## NbCrInO7 [P-3, trigonal]
r²SCAN+rVV10 results
bulk modulus: 52 GPa

## Pt2Ti5B8 [P-3m1, trigonal]
r²SCAN results
net moment: 0.00 μB/atom

## AlBi3O6 [P2_1, monoclinic]
r²SCANh results
net moment: 0.00 μB/atom

## PtY16Si11 [P-4, tetragonal]
r²SCAN, harmonic results
lowest optical phonon at Γ (negative if imaginary) by r2SCAN: 53 cm⁻¹
highest phonon at Γ without the LO shift by r2SCAN: 303 cm⁻¹
lowest phonon among the waves that double the cell (negative if imaginary) by r2SCAN: 41 cm⁻¹
most imaginary phonon (negative, or 0 if there is none) by r2SCAN: 0 cm⁻¹
top of the phonon spectrum by r2SCAN: 311 cm⁻¹
mean phonon frequency by r2SCAN: 173 cm⁻¹

## Zr2Ba3O6 [I4/mmm, tetragonal]
r²SCAN results
net moment: 0.00 μB/atom

## Ta5Nb2Ge4C4 [P2/m]
r²SCAN results
volume: 14.2 Å³/atom

## DyCsSeS [R3m, rhombohedral]
HSE06 results
remark: 4f levels left out
theoretical band gap: 2.67 eV

## GaScAgYO5 [P31m, trigonal]
evGW0 from r²SCAN results
least direct gap by evGW0: 4.35 eV

## YCsTe2 [R-3m, rhombohedral]
r²SCAN+rVV10 results
density: 5.09 g/cm³
energy above competing phases: -88 meV/atom
cohesive energy: 4.20 eV/atom

## Ga2Ru3As5 [I-43m, cubic]
r²SCAN+rVV10 results
volume: 16.1 Å³/atom

## Ir3RhSi2 [P2_1/m, monoclinic], (111)-oriented surface
r²SCAN results
work function: 5.00 eV

## Ir2Ga2Sn [Pbcn]
r²SCAN results
density: 12.74 g/cm³
energy above competing phases: 35 meV/atom
cohesive energy: 5.01 eV/atom
states at Fermi level: 0.10 per eV per atom

## Mn3La4O12 [P2_1/c, monoclinic]
r²SCAN results
net moment: 0.00 μB/atom

## MgAuW3N5 [R3m]
r²SCAN results
bulk modulus: 286 GPa

## Mg3N2 [Pbcn, orthorhombic], spin-unpolarized
r²SCAN results
theoretical least direct gap: 2.08 eV
observed: Mg3N2 (anti-bixbyite, Ia-3): band gap = 2.8 eV

## Na13Nb4O17 [P-1]
HSE06 results
theoretical band gap: 4.17 eV